DFT results

compound & symmetry & system & theory & result \\
\hline
AgSeF5 & Pnma & - & r²SCAN+rVV10 shifted to the HSE06 gap & direct optical absorption onset E_onset at 1 μm⁻¹ 5.48 eV; calculated energy difference ΔE (absorption onset minus band gap) 0.23 eV; direct optical absorption onset E_onset at 10 μm⁻¹ 6.39 eV; direct absorption coefficient at 589 nm 0.00 per μm; maximum theoretical PV efficiency for a 0.5-micrometer-thick absorber (direct absorption only) 0.0 % \\
monoclinic KYSnSe4 & P21, no. 4 & - & r²SCAN+rVV10 & shortest Sn–Se bond length 2.48 angstrom; shortest Y–Se bond length 2.93 angstrom; shortest K–Se bond length 3.25 angstrom \\
rhombohedral Ca4Zn2Ga & R-3m, no. 166 & - & r2SCAN & shortest Ca–Zn bond length 3.14 angstrom; shortest Ca–Ga bond length 3.16 angstrom \\
BiIn2WO8 & Cmmm & - & r2SCAN & bulk modulus 169 GPa \\
tetragonal Ti2CrIr2CuAl2 & P-4m2, no. 115 & Ir-193 Mossbauer data & r2SCAN & mean isomer shift δ with respect to metallic iridium 1.08 mm/s \\
orthorhombic Y3Ir2Si3 & Cmcm, no. 63 & - & r2SCAN & unscreened Drude plasma frequency ħω_p 2.21 eV; smallest principal value of unscreened ħω_p 1.78 eV; ħω of the lowest plasmon 17.32 eV; solar absorptance of an opaque sample 53 %; visible light transmission (VLT) through a 10 nm film 32 %; width of the hyperbolic region 0.00 eV \\
tetragonal MnPdPtZn & I-4m2, no. 119 & - & r2SCAN & free-carrier plasma frequency 3.42 eV; √⟨v_F²⟩ 6.47 ×10⁵ m/s; ρ0 × λ 28.7 ×10⁻¹⁶ Ω m²; lowest plasma frequency ωp 3.22 eV; Drude plasma energy (maximum over directions) 3.79 eV; ρλ along the most favorable axis 23.6 ×10⁻¹⁶ Ω m² \\
orthorhombic HfCoGe & Pnma, no. 62 & - & r2SCAN & magnetization 0.24 T; spin polarization at the Fermi level 18 % \\
cubic BaAg4Cu3F12 & Im-3, no. 204 & - & r2SCAN & magnetization 0.12 T \\
orthorhombic BaAu4Sn & Cmcm, no. 63 & - & r2SCAN & D(EF) with spin-orbit interaction 0.21 per eV per atom \\
B1 YAs & - & - & r2SCAN & 4d-projected electron count per Y site in the occupied bands 1.9; 4s-projected electron count per As site in the occupied bands 1.5; normalized first moment of the occupied As 4s projected density of states about EF -10.35 eV; 4p-projected electron count per As site in the occupied bands 4.0; normalized first moment of the occupied As 4p projected density of states about EF -2.27 eV \\
orthorhombic Zr3NiPt2ZnGa2 & Amm2, no. 38 & - & r2SCAN & interband part of Im ε(ω) at a photon energy of 3 eV 16; interband part of Im ε(ω) at a photon energy of 5 eV 11 \\
rhombohedral Rb2Ga(IO3)6 & R-3, no. 148 & - & r2SCAN & shortest I–O bond length 1.80 angstrom; shortest Ga–O bond length 1.97 angstrom; shortest Rb–O bond length 2.97 angstrom \\
tetragonal MgRuGa5 & P4/mmm, no. 123 & - & r2SCAN & average Mg Bader charge 1.63 e; average Ru Bader charge -1.03 e; average Ga Bader charge -0.12 e \\
monoclinic NbVO4 & P21/c, no. 14 & - & r²SCAN+U & electron effective mass for density of states calculations 1.5 m0; conduction band effective density of states Nc at 300 K 4.5e+19 cm⁻³; splitting between the lowest CB and the next like-spin CB 0.02 eV; hole effective mass mp* 6.6 m0; hole density-of-states effective mass 11 m0; VB effective density of states at 300 K 8.7e+20 cm⁻³ \\
La2MgPd3Sn4 & P-4m2 & - & r2SCAN & density of states at the Fermi energy 0.39 per eV per atom \\
orthorhombic Na4SrBr6 & Cmcm, no. 63 & - & r2SCAN & Eg (r2SCAN, no SOC) 4.98 eV \\
Sc3CoGa3Sn2 & P-62m & - & r2SCAN & 450 nm reflectance 53 %; 550 nm reflectance 51 %; 633 nm reflectance 50 %; 650 nm reflectance 50 % \\
monoclinic C5H6LiN3O3 & P21/c, no. 14 & - & HSE06 & calculated band gap 3.61 eV \\
monoclinic ZnPuF5 & C2/c, no. 15 & - & r²SCAN+U & average Zn Bader charge 1.54 e; average Pu Bader charge 2.36 e; average F Bader charge -0.78 e \\
orthorhombic La4Bi2S9 & Pnma, no. 62 & - & r²SCAN+rVV10 & bulk modulus 74 GPa \\
orthorhombic Au2BiSb & Pmmn, no. 59 & - & r²SCAN+rVV10 & L* 83; CIE a* 2; CIELAB b* 4; chroma C* 5 \\
triclinic C8H10Br2CdN6O2 & P-1, no. 2 & - & r²SCAN+rVV10 shifted to the HSE06 gap & direct optical absorption onset E_onset at 1 μm⁻¹ 4.60 eV; calculated energy difference ΔE (absorption onset minus band gap) 0.07 eV; direct optical absorption onset E_onset at 10 μm⁻¹ 4.61 eV; direct absorption coefficient at 589 nm 0.00 per μm; maximum theoretical PV efficiency for a 0.5-micrometer-thick absorber (direct absorption only) 0.0 % \\
Hf3CoGa3Ge2 & P-62m & - & r2SCAN & calculated band gap 0.00 eV \\